DFT results

Formula  Symmetry  Case  Functional  Result
Ge5Si5C2  P1  As substituting for Si (site 5 of 5), 1 in 10  GFN1-xTB (tight binding)  density of states within about 0.4 eV of the Fermi level 0.252 states/eV per atom
La2RuZn3  R-3m  neutral La vacancy, 24-atom cell  DFT-PBEsol  density of states within about 0.4 eV of the Fermi level 0.640 states/eV per atom
Fe3PtPd3Ni5  Pm  -  DFT-r2SCAN  density of states within about 0.4 eV of the Fermi level 0.637 states/eV per atom; spin polarisation near the Fermi level -55.36 %; largest spin moment on one atom 3.423 μB
Sr3MgCu3  P2_1/m, No. 11  -  DFT-r2SCAN  density of states within about 0.4 eV of the Fermi level 0.573 states/eV per atom